Simulation summary

Q: What does r2SCAN+rVV10 give for the reaction O-As(NMe2)2* + H2O → O-As(NMe2)(OH)* + HNMe2 (co-reactant's ligand exchange; following O-H* + As(NMe2)3 → O-As(NMe2)2* + HNMe2; the grafted As is bonded to one O of the surface) on α-cristobalite SiO2(101) surface with 4.9 single silanol groups/nm² (A_cell = 1.63 nm²) (remark: charges from the smooth valence density)?
A: The transition-state Bader charge of the reacting arsenic atom is 1.60 e and the transition-state Bader charge of the reacting nitrogen atom is -1.20 e.

Task: estimate the PBEsol ΔSCF on HSE06 geometries result for an O atom (bonded to 1 H at 0.97 Å, 1 Si at 1.71 Å and 1 Ga at 2.00 Å; 1.7 Å from the defect's centre; 0.9 Å into the amorphous SiO2 from the interface) at a Ga dangling bond (backed by three N) with added H (charge +2; 0.3 Å into the amorphous SiO2 from the interface) in a stack of GaN(1-100) with an overlayer of SiO2 (remark: atoms' shifts narrowly missed their lab check; one small model of the interface; the passivant doesn't stay bonded at the defect; a bond of the stack has broken; the defect has rebonded away from its first site).
Answer: O 1s BE shift vs. the same atom without the defect 4.13 eV, initial-state contribution to the O 1s core-level shift relative to the same atom without the defect 3.64 eV and final-state relaxation contribution to the O 1s BE shift vs. the same atom with no defect 0.49 eV

Q: What does TASK give for H interstitial adjacent to the In-terminated InAs(001)/HfO2 interface (1.8 Å into the InAs from interface 1, the upper cation-terminated (001) face of InAs against HfO2, bonded to 1 O at charge +1, bonded to 1 In at charge -1) (remark: one site in one model; one charge is only metastable; its depth differs with its charge; the same calculation in HSE06 missed its lab check)?
A: The (+1/0) charge transition level above the VBM of InAs is 2.24 eV and the (+1/-1) charge transition level above the VBM of InAs is 1.19 eV.

Task: estimate the ωB97M-V/SMD//B3LYP-D4 result for the third transition state in the aqueous cleavage of the Hf-O bond of Hf(OH)3-OTi(OH)3 (a cluster model of doped or mixed HfO2) by H3PO4 (3 further explicit waters, etchant at 1 mol/L, a path on which the metal first binds the new group; at this point: Hf-O breaks).
Answer: Hf–O(leaving group) Wiberg bond index 0.08